HNMe2 adsorbed on bare Ni(100), coverage 1.04 per nm², intact; r2SCAN+rVV10; shortest N-Ni bond length between adsorbate and surface 2.02 angstrom; largest Δd(C-N) on adsorption 0.022 angstrom